compound	system	method	Mo–Br distance of the forming or breaking bond in the activated complex [Å]	Mo–W distance of the forming or breaking bond in the activated complex [Å]	Br–W distance of the forming or breaking bond in the activated complex [Å]
clean W(110) surface	reaction MoO2Br2 → MoO2Br* + Br* at a full inhibitor layer of aniline (bound by aniline → C6H6N* + ½ H2; 2.7 per nm²), less one molecule per cell,, simulation cell cross-section 1.48 nm²	r2SCAN+rVV10	3.04	3.01	3.52